{"formula": "TlSr₂₃Zr₄O₃₂", "sg": "#65", "xc": "r2SCAN0", "calculated band gap [eV]": 1.7}
{"formula": "Pd₄Ag₃", "sg": "#166", "xc": "r2SCAN", "theoretical density [g/cm³]": 11.25, "E_compound − E_competing phases [meV/atom]": 7, "cohesive energy E_c [eV/atom]": 3.63, "DOS at E_F [per eV per atom]": 0.71}
{"formula": "MgZnSn", "sg": "#186", "case": "(101̄2) facet", "xc": "r2SCAN", "surface energy per unit area [J m-2]": 0.7}
{"formula": "Mg₈Ga₁₆Si₈SbAs₃₁", "sg": "#8", "case": "(010) facet", "xc": "r2SCAN", "surface energy per unit area [J m-2]": 0.7}
{"formula": "Mn₂FeCr₃O₈", "sg": "#166", "case": "(011̄2) facet", "xc": "r2SCAN+U", "surface energy per unit area [J m-2]": 1.5}
{"formula": "As₄S₄", "sg": "#15", "case": "(101) facet", "xc": "r2SCAN+rVV10", "surface energy per unit area [J m-2]": 0.2}
{"formula": "ordered NiGe₀.₂₅Si₀.₇₅", "sg": "#11", "xc": "r2SCAN", "crystal elongation from the Wulff construction": 1.1, "degree of flatness of the equilibrium particle shape": 1.07, "mean surface energy of the equilibrium morphology [J m-2]": 1.68, "E_form (5 nm NP) [eV/atom]": -0.250, "equilibrium crystal shape (ECS) sphericity Ψ": 0.94}
{"formula": "Ba5SnTa36O96", "sg": "C2", "xc": "HSE06", "calculated band gap [eV]": 3.3}
{"formula": "LaSb₃Se₆", "sg": "#11", "xc": "r2SCAN+rVV10", "calculated band gap [eV]": 0.9}
{"formula": "TiRhSn", "sg": "F-43m", "xc": "r2SCAN", "formation energy [eV/atom]": -0.6}
{"formula": "YTa₂N₄", "sg": "#62", "case": "(201) facet", "xc": "r2SCAN", "surface energy per unit area [J m-2]": 1.8}
{"formula": "Cu₂HfGa", "sg": "#225", "xc": "r2SCAN+rVV10", "theoretical density [g/cm³]": 10.89, "E_compound − E_competing phases [meV/atom]": 67, "cohesive energy E_c [eV/atom]": 4.79, "DOS at E_F [per eV per atom]": 0.27}